{"formula": "K1 Mo2 Te3 W1", "sg": "P2₁/m", "xc": "r²SCAN", "room-temperature resistivity [micro-ohm cm]": 251.0}
{"formula": "Cd1 Os5 Ti6", "sg": "P4/mmm", "xc": "r²SCAN", "room-temperature resistivity [micro-ohm cm]": 27.7}
{"formula": "Ni3PdZn4", "sg": "I4/mmm", "xc": "GGA-PBEsol", "room-temperature resistivity [micro-ohm cm]": 4.1}
{"formula": "ErHg2In", "sg": "Fm-3m", "xc": "r²SCAN", "room-temperature resistivity [micro-ohm cm]": 28.1}
{"formula": "Cu2 Ga2 Nd1", "sg": "I4/mmm", "xc": "r²SCAN", "room-temperature resistivity [micro-ohm cm]": 21.6}
{"formula": "Co2 Sc1 Si2", "sg": "I4/mmm", "xc": "r²SCAN", "room-temperature resistivity [micro-ohm cm]": 13.8}
{"formula": "Al7 Ge1 Sc3 Zn1", "sg": "I4/mmm", "xc": "r²SCAN", "room-temperature resistivity [micro-ohm cm]": 18.7}
{"formula": "C2 Hf1 Ta1", "sg": "R3̄m", "xc": "GGA-PBEsol", "room-temperature resistivity [micro-ohm cm]": 14.3}
{"formula": "CaAg5", "sg": "P6/mmm", "xc": "r²SCAN", "room-temperature resistivity [micro-ohm cm]": 7.2}
{"formula": "Mo2 Nb1", "sg": "I4/mmm", "xc": "GGA-PBEsol", "room-temperature resistivity [micro-ohm cm]": 4.7}
{"formula": "LaZn2Al2", "sg": "I4/mmm", "xc": "GGA-PBEsol", "room-temperature resistivity [micro-ohm cm]": 13.9}
{"formula": "Cu1 Ni2 Y1 Zn2", "sg": "Cmmm", "xc": "r²SCAN", "room-temperature resistivity [micro-ohm cm]": 10.2}